Li2NiV3O8 in P31c by PBE+U → magnetic moment 0.00 μB per atom